{"formula": "RuCl2(CO)3 adsorbed on Ru(0001) with an Al precoverage of 13.2 nm⁻²", "case": "A = 1.59 nm²", "xc": "rev-vdW-DF2", "remark": "an adsorbed state may be short-lived; it may split as it lands; the search may have missed a lower arrangement of the layer", "longest Ru-Cl bond length within the adsorbate [Å]": 2.69}